{"formula": "Ti3SiC", "sg": "Cmcm", "xc": "r2SCAN+SOC", "density of electronic states g(E) within roughly 0.2 eV on either side of the Fermi level [states/eV per atom]": 0.586}
{"formula": "TiGaCl6", "sg": "#148", "xc": "hybrid DFT (HSE06)", "density of electronic states g(E) within roughly 0.2 eV on either side of the Fermi level [states/eV per atom]": 0.223, "polycrystalline shear modulus in the Voigt-Reuss-Hill approximation [GPa]": 23.89, "Young's modulus (Voigt–Reuss–Hill average) [GPa]": 54.68, "elastic modulus C11 [GPa]": 48.92, "elastic modulus C12 [GPa]": 1.62, "elastic modulus C13 [GPa]": 17.48}
{"formula": "ZrTaNb", "sg": "#156", "xc": "TM", "density of electronic states g(E) within roughly 0.2 eV on either side of the Fermi level [states/eV per atom]": 1.433, "⟨vF⟩ [10⁵ m/s]": 2.902}
{"formula": "FeSn4", "sg": "#124", "case": "+1.5% biaxial (001) strain at constant perpendicular cell length", "xc": "DFT-PBEsol", "remark": "doubtful", "density of electronic states g(E) within roughly 0.2 eV on either side of the Fermi level [states/eV per atom]": 0.465}
{"formula": "Ti2S3", "sg": "R-3", "case": "-1.5% uniaxial strain along [11-20]", "xc": "DFT-PBEsol", "density of electronic states g(E) within roughly 0.2 eV on either side of the Fermi level [states/eV per atom]": 0.554, "elastic strain energy [meV/atom]": 1.739, "axial stress under uniaxial loading (tensile positive) [GPa]": -2.280}
{"formula": "PtSi2", "sg": "#12", "xc": "MS-B86bl", "density of electronic states g(E) within roughly 0.2 eV on either side of the Fermi level [states/eV per atom]": 0.197}
{"formula": "Fe6ZnSi", "sg": "P-6m2", "xc": "DFT-PBEsol", "density of electronic states g(E) within roughly 0.2 eV on either side of the Fermi level [states/eV per atom]": 0.963, "spin polarisation of the electronic states near the Fermi level [%]": 12.36, "maximum atom-resolved spin moment [μB]": 2.052, "E_MCA (positive: easy axis, negative: easy plane) [meV/atom]": -0.108, "magnetocrystalline anisotropy constant K (K > 0 for an easy axis) [MJ/m³]": -1.559, "orbital contribution to the magnetic moment of the most magnetic element [μB]": 0.048}
{"formula": "Sc3InO", "sg": "#221", "xc": "vdW-DF2", "density of electronic states g(E) within roughly 0.2 eV on either side of the Fermi level [states/eV per atom]": 0.760, "polycrystalline shear modulus in the Voigt-Reuss-Hill approximation [GPa]": 49.77, "Young's modulus (Voigt–Reuss–Hill average) [GPa]": 125.6, "elastic modulus C11 [GPa]": 148.0, "elastic modulus C12 [GPa]": 58.10, "elastic modulus C44 [GPa]": 53.29}